DD-r²SCANH with spin-orbit coupling run on Pb2K2O3 [I2_13, #199] finished: DD-r2SCANH minimum direct gap minus fundamental gap = 0.02 eV
DD-r²SCANH with spin-orbit coupling run on Ca2AgTa3O10 [I-4m2] finished: DD-r2SCANH minimum direct gap minus fundamental gap = 0.00 eV
DD-r²SCANH with spin-orbit coupling run on ZnSr2TeO6 [I4/m, #87] finished: DD-r2SCANH minimum direct gap minus fundamental gap = 0.05 eV
DD-r²SCANH run on orthorhombic Ca2Si [Pnma] finished: DD-r2SCANH minimum direct gap minus fundamental gap = 0.00 eV
DD-r²SCANH with spin-orbit coupling run on CuGa5Se8 [P-42m] finished: DD-r2SCANH minimum direct gap minus fundamental gap = 0.07 eV
DD-r²SCANH with spin-orbit coupling run on Pb5Ba3S8 [Pmm2, #25] finished: DD-r2SCANH minimum direct gap minus fundamental gap = 0.04 eV
DD-r²SCANH with spin-orbit coupling run on PbHfO3 [R3m] finished: DD-r2SCANH minimum direct gap minus fundamental gap = 0.00 eV
DD-r²SCANH with spin-orbit coupling run on MgCd2TeO6 [R3] finished: DD-r2SCANH minimum direct gap minus fundamental gap = 0.08 eV
DD-r²SCANH with spin-orbit coupling run on CuLaPbS3 [Cmcm, #63] finished: DD-r2SCANH minimum direct gap minus fundamental gap = 0.13 eV
DD-r²SCANH with spin-orbit coupling run on Bi2O3 (bismuth oxide) [C2/m, #12] finished: DD-r2SCANH minimum direct gap minus fundamental gap = 0.40 eV
DD-r²SCANH with spin-orbit coupling run on Cs2LiVO4 [Cmc21] finished: DD-r2SCANH minimum direct gap minus fundamental gap = 0.07 eV
DD-r²SCANH with spin-orbit coupling run on AsTeI [P3m1, #156] finished: DD-r2SCANH minimum direct gap minus fundamental gap = 0.07 eV
DD-r²SCANH with spin-orbit coupling run on Rb2MgH4 [Pnma] finished: DD-r2SCANH minimum direct gap minus fundamental gap = 0.01 eV
DD-r²SCANH with spin-orbit coupling run on Sn2SeI2 [R-3m, #166] finished: DD-r2SCANH minimum direct gap minus fundamental gap = 0.00 eV
DD-r²SCANH with spin-orbit coupling run on NaBBr4 [Cmcm, #63] finished: DD-r2SCANH minimum direct gap minus fundamental gap = 0.10 eV
DD-r²SCANH with spin-orbit coupling run on TeO2 [P212121] finished: DD-r2SCANH minimum direct gap minus fundamental gap = 0.07 eV